| crystal | system | method | remark | segregation energy for the energetically preferred site, interstitial solute in bulk NiSi as reference (negative = stable segregation) [eV] |
|---|---|---|---|---|
| nitrogen interstitial impurity at the (110) twin interface in MnP-type NiSi | one solute atom per 0.68 nm² | RPBE | not checked against measurements | -0.56 |